hexagonal GaW2C (P63/mmc), 4.5 GPa by DFT (r2SCAN) => DOS within ~0.2 eV of EF 0.488 states/eV per atom
trigonal TaNbCSn (P-3m1), same cell size and shape as VNbCSn by hybrid DFT (HSE06) => DOS within ~0.2 eV of EF 0.319 states/eV per atom
tetragonal NbTiLa2Ge2 (P-4m2), biaxially strained by +2% in the (001) plane, cell otherwise fixed by HISS => DOS within ~0.2 eV of EF 0.497 states/eV per atom, strain energy per atom 12.14 meV per atom, mean biaxial stress (tension positive) 3.831 GPa
hexagonal Ta2GeC (P63/mmc) by DFT (r2SCAN) => DOS within ~0.2 eV of EF 0.285 states/eV per atom
tetragonal Ni2Ru2GeSi (P4mm) by PBEsol+SOC => DOS within ~0.2 eV of EF 1.126 states/eV per atom, highest spin magnetic moment among all atomic sites 0.628 μB, magnitude of the largest atomic orbital magnetic moment 0.047 μB
TaAlIr3 (Cmcm) by DFT (PBEsol) => DOS within ~0.2 eV of EF 0.461 states/eV per atom, polycrystalline shear modulus in the Voigt-Reuss-Hill approximation 98.33 GPa, modulus of elasticity (Hill average) 264.2 GPa, Poisson's ratio from the Hill-averaged bulk and shear moduli 0.343, vL (polycrystal) 4.828 km s⁻¹, shear sound speed (polycrystalline) 2.359 km s⁻¹
tetragonal Si3Ni2 (I4/mmm) by DFT (r2SCAN) => DOS within ~0.2 eV of EF 0.357 states/eV per atom
tetragonal Cu4Pd (I4/m), [001] axis strained uniaxially by +2.25% by vdW-DF-C09 => DOS within ~0.2 eV of EF 0.312 states/eV per atom, strain energy per atom 1.335 meV per atom, stress along the uniaxial loading direction (positive for tension) 1.672 GPa
Zr2CoNi (P21/m), -1% biaxial strain in the (001) plane by DFT (PBEsol) => DOS within ~0.2 eV of EF 0.849 states/eV per atom, strain energy per atom 1.703 meV per atom, mean biaxial stress (tension positive) -1.653 GPa
cubic Cu4InMg (F-43m) by hybrid DFT (HSE06) => DOS within ~0.2 eV of EF 0.393 states/eV per atom
orthorhombic Ru2BaKO6 (Pmmm), same cell size and shape as KBaTi2O6 by DFT (PBEsol) => DOS within ~0.2 eV of EF 0.709 states/eV per atom, spin polarization around the Fermi energy 26.47 %, highest spin magnetic moment among all atomic sites 0.702 μB
PtIr2Cu3 (P-6m2) by rSCAN => DOS within ~0.2 eV of EF 1.020 states/eV per atom